formula; system; functional; remark; per-cell reduction in infrared intensity IIR, from peak height as a single-line equivalent [km/mol]
hydroxylated α-cristobalite SiO2(101) (single silanols, 4.9 OH/nm²); "loss peak (mostly the rock of CH3 bonded to N; the lower in wavenumber of 2 such) in the infrared difference spectrum (after less before, reacting groups only, field normal to the surface, 20 cm-1 line width) of the step O-Hf(C5H5)(NMe2)(OH)* + H2O → O-Hf(C5H5)(OH)2* + HNMe2 (earlier: HfCp(NMe2)3 binds at O-H and loses NMe2 as HNMe2, then H2O replaces the grafted group's NMe2 with OH, releasing HNMe2), 1.6 nm² supercell"; r2SCAN+rVV10; "not checked against measurements; the product may have lower forms"; 3.7